Crystal  Case  Functional  Remark  Result
bond breaking in a free AuI molecule to give neutral Au and I atoms  -  r²SCAN-D4//ωB97X-D3(BJ)  not checked against measurements; includes a large, rough spin-orbit shift  bond cleavage energy at 0 K 2.44 eV
Pca2₁ ZrO2 with Y on 6.25% and Ta on 6.25% of the cation sites  σ = 0, Zr28Y2Ta2O64 SQS (one configuration), homogeneous P reversal through P4_2/nmc  DFT (LDA)  not checked against measurements  polarisation switching barrier 32.7 meV per formula unit; energy offset of the reversed-polarization state from the starting state, without dopant migration -3.4 meV per formula unit; c-axis spontaneous polarization, half the polarization change on switching 55.8 μC cm⁻²